| crystal | space group | system | theory | remark | result |
|---|---|---|---|---|---|
| bismuth telluroiodide (BiTeI) | - | Si substituting for Bi (SiBi) in a sheet, under +0.75% of biaxial strain in its plane, 25% Si | HSE06 | doubtful | calculated maximum bandgap in the neighbourhood of the Fermi energy 0.823 eV |
| GeSi5N8 | I-4, no. 82 | - | LAK | - | calculated maximum bandgap in the neighbourhood of the Fermi energy 4.594 eV; calculated ε(lowest unoccupied) − ε(highest occupied) 4.594 eV |